monoclinic ordered BiSbS$_{1.5}$Te$_{1.5}$ (Cm) by PET-OMAD-S+D3(BJ) (machine-learned potential) -> volume 27.2 Å³/atom